Crystal & Symmetry & Case & Method & Calculated bandgap energy [eV] \\
\hline
MgZrN2 & I41/amd & - & BEEF-vdW & 0.72 \\
ordered Ba0.5Ca1.5Rh3Cu & R3m & -3.6% uniaxial strain along [0001] & r²SCAN & 0.00 \\
Hf2SiPTe2 & P-4m2 & - & LDA & 0.00 \\
CsCl-type CuZr & - & +3% uniaxial strain along [111] & WC & 0.00 \\
ordered Cd0.25Hg0.25Zn0.5Se0.125S0.875 & Pm & +4.5% shear strain between [010] and [001] & r²SCAN & 1.09 \\
Cs2Rb2NiPdSe4 & Pmm2 & - & HSE & 1.75 \\
ordered RbMg0.5Hg0.5F3 & Fm-3m & - & r²SCAN & 3.73 \\
CsKRhF6 & P3m1 & +4.5% shear strain between [0001] and [1-100] & GGA-PBEsol & 0.00 \\